compound & symmetry & case & method & remark & result \\
\hline
Ge4C & C2/m & - & PET-OMat-S (machine-learned potential) & - & B0 81 GPa \\
YCuZnAl2 & I4mm & - & r²SCAN & - & ab-plane electron-phonon resistivity at 300 K 8.901 μΩ-cm; e-ph resistivity at 300 K (I ∥ c) 11.04 μΩ-cm; electron-phonon coupling constant λ 0.278; mean free path of electrons at 300 K 13.34 nm \\
Cu2CrS4 & I-42m, No. 121 & P = 2 GPa & rVV10 & - & calculated energy band gap 0.29 eV \\
Zr3Pt3GeSi2 & Imm2, No. 44 & - & TASK & doubtful & conduction-band effective mass 1.07 m_e \\